According to PBEsol, tetragonal (P42/nmc) Hf0.5Zr0.5O2 with Sr on 6.25% of the cation sites and compensating vacancies on 3.12% of the O sites (clamped to the polar phase's (001) plane at +2% biaxial strain, in its own lowest orientation, one quasi-random Hf15Zr15Sr2O62 cell) (remark: not checked against measurements; the tetragonal cell is distorted, and is tetragonal only on average) has a shortest cell edge in the pseudocubic setting of 5.044 Å, a bpc (apc ≤ bpc ≤ cpc) of 5.141 Å and a longest pseudocubic axis of 5.371 Å.

According to r2SCAN, cation-anion co-doped Hf0.5Zr0.5O2 (Al on 6.25% of metal sites, H on 3.12% of anion sites) in the antipolar orthorhombic Pbca phase (no applied stress, one SQS realization with cell contents Hf15Zr15Al2O62H2) (remark: not checked against measurements) has a shortest cell edge in the pseudocubic setting of 5.008 Å, a bpc (apc ≤ bpc ≤ cpc) of 5.044 Å and a longest pseudocubic axis of 5.215 Å.

At the PBEsol level, polar orthorhombic (Pca21) HfO2 with La on 12.5% of the cation sites and compensating vacancies on 3.12% of the O sites (clamped to the polar phase's (111) plane at +2% biaxial strain, in its own lowest orientation, one quasi-random Hf28La4O62 cell) (remark: not checked against measurements; the best-oriented polar phase is strongly distorted) shows a shortest cell edge in the pseudocubic setting of 5.169 Å, a bpc (apc ≤ bpc ≤ cpc) of 5.171 Å and a longest pseudocubic axis of 5.266 Å.

According to r2SCAN, antipolar orthorhombic (Pbca) ZrO2 with Al on 12.5% of the cation sites and compensating vacancies on 3.12% of the O sites, with the dopants clustered on neighbouring sites (unstrained Zr28Al4O62 supercell) (remark: not checked against measurements) has a shortest cell edge in the pseudocubic setting of 5.001 Å, a bpc (apc ≤ bpc ≤ cpc) of 5.030 Å and a longest pseudocubic axis of 5.231 Å.

At the r2SCAN level, t-phase HfO2 (P42/nmc) with 12.5% Sc (cation-site basis) and 3.12% compensating O vacancies (O-site basis) (Hf28Sc4O62 SQS supercell, one configuration, matched to the polar phase's (001) plane at 0% biaxial strain, own lowest-energy orientation) (remark: not checked against measurements; the tetragonal cell is distorted, and is tetragonal only on average) shows a shortest cell edge in the pseudocubic setting of 5.041 Å, a bpc (apc ≤ bpc ≤ cpc) of 5.073 Å and a longest pseudocubic axis of 5.220 Å.

According to PBEsol, antipolar orthorhombic (Pbca) Hf0.5Zr0.5O2 doped with 3.12 cat.% Ba, charge-compensated by oxygen vacancies on 1.56% of the O sites (Zr16Hf15BaO63 SQS supercell, one configuration, matched to the polar phase's (111) plane at -2% biaxial strain, own lowest-energy orientation) (remark: not checked against measurements) has a shortest cell edge in the pseudocubic setting of 4.984 Å, a bpc (apc ≤ bpc ≤ cpc) of 5.061 Å and a longest pseudocubic axis of 5.216 Å.